First-principles data

Q: What does OFR2 give for LaPt4Ge12 (Im-3)?
A: The average DOS within approximately ±0.4 eV of the Fermi level is 0.469 states/eV per atom.

Q: What does HSE06 give for a (110)-oriented surface of CdCu$_2$SiS$_2$Se$_2$ (Fmm2) (5.5 Å film)?
A: The EA is 4.04 eV.

Q: What does HSE06 give for Zn$_{11}$Sr (I4$_1$/amd)?
A: The average DOS within approximately ±0.4 eV of the Fermi level is 0.173 states/eV per atom.

Task: estimate the HSE06 result for BiLuO$_4$ (C2/c).
Answer: computed energy band gap 2.28 eV

Task: estimate the r2SCAN+SOC result for L12 Al$_3$Ti (Pm$\bar{3}$m).
Answer: average DOS within approximately ±0.4 eV of the Fermi level 0.515 states/eV per atom

Task: estimate the MS1 result for Se substituting for P in CdGePAs (Cc) (1 in 8) (remark: doubtful: it includes the strain energy of another functional's geometry).
Answer: substitutional energy 0.36 eV

Q: What does optPBE-vdW give for GdNbO4 (C2/c)?
A: The largest single-site spin moment (m$_{max}$) is 6.770 μ_B.

Task: estimate the r2SCAN+D3(BJ) result for substitutional lead on the indium site in In$_3$Te$_4$ (P$\bar{4}$3m) (1 in 12).
Answer: average DOS within approximately ±0.4 eV of the Fermi level 0.429 states/eV per atom

Q: What does r2SCAN give for neutral interstitial nitrogen in AlTa$_4$S$_8$ (I$\bar{4}$m2) (26-atom cell, from the pure elements)?
A: The defect formation enthalpy ΔH$_f$ is 1.84 eV.

Q: What does HSE06 give for a (100)-oriented surface of PdSrP (I4$_1$md) (10.5 Å film)?
A: The computed energy band gap is 0.00 eV.

Task: estimate the r2SCAN result for the (100) surface of ScPt2Si2 (P4/nmm) (11.6 Å film).
Answer: work function φ 4.46 eV

Task: estimate the HSE06 result for a (100)-oriented surface of AgRaPoF (P4/nmm) (4.7 Å film).
Answer: average nearest-neighbor distance 2.756 angstrom, separation of the film's two opposite outermost atomic planes 3.862 angstrom and shortest interatomic distance 2.635 angstrom

Q: What does r2SCAN give for the neutral cadmium vacancy (site 4 of 4) in Zn$_3$Cd$_4$MgS$_8$ (Pm) (32-atom cell) (remark: doubtful: the moment doesn't fit the electron count, so bands are partly filled on this k-mesh)?
A: The net spin magnetic moment per cell is 1.874 μ_B and the largest single-site spin moment (m$_{max}$) is 0.327 μ_B.

Q: What does r2SCAN give for a neutral Lu vacancy in LuCu2O4 (I41/a) (28-atom cell)?
A: The average DOS within approximately ±0.4 eV of the Fermi level is 0.285 states/eV per atom, the near-E$_F$ spin polarization is 19.01 %, the net spin magnetic moment per cell is 0.604 μ_B and the largest single-site spin moment (m$_{max}$) is 0.119 μ_B.

Q: What does PBEsol give for a (010)-oriented surface of NbRbS$_3$ (Cmc2$_1$) (12.2 Å film)?
A: The average nearest-neighbor distance is 2.524 angstrom, the separation of the film's two opposite outermost atomic planes is 10.16 angstrom and the shortest interatomic distance is 2.251 angstrom.

Q: What does HSE06 give for a (110)-oriented surface of Mn$_2$Ti$_7$ (C2/m) (11.5 Å film)?
A: The average DOS within approximately ±0.2 eV of the Fermi level is 0.526 states/eV per atom.

Q: What does PBEsol give for Nb (Fd-3m)?
A: The average DOS within approximately ±0.2 eV of the Fermi level is 0.992 states/eV per atom.

Q: What does PBEsol give for F substituting for N (site 1 of 3) in Zr6N5 (C2/m) (1 in 15)?
A: The average DOS within approximately ±0.4 eV of the Fermi level is 0.369 states/eV per atom.

Task: estimate the PBEsol result for a (10$\bar{1}$0)-oriented surface of RuNb$_2$ (P$\bar{3}$m1) (15.6 Å film).
Answer: surface energy 2.83 J m-2

Q: What does PBEsol give for Al$_2$Ga$_5$In$_3$P$_6$As$_4$ (C2) (remark: doubtful: it relaxed to a cell whose proportions differ from the given one's by over 8%)?
A: The computed energy band gap is 0.93 eV.

Q: What does OFR2 give for substitutional tantalum on the zirconium site in GaIn$_2$Zr (P4/mmm) (1 in 8)?
A: The average DOS within approximately ±0.4 eV of the Fermi level is 0.424 states/eV per atom.

Task: estimate the LDA result for Cs3GaF6 (R-3).
Answer: electron band mass 0.51 m_0

Task: estimate the HISS result for a (11$\bar{2}$0)-oriented surface of YLi$_2$O$_6$I (R$\bar{3}$) (10.3 Å film).
Answer: computed energy band gap 3.92 eV

Task: estimate the SevenNet-l3i5 (machine-learned potential) result for AlPd$_3$PtNi$_3$ (C2/c).
Answer: ΔH$_{mix}$ relative to Pt$_4$Pd$_3$Al (I4/mmm) and Ni$_4$Pd$_3$Al (I4/mmm) 8.112 meV atom⁻¹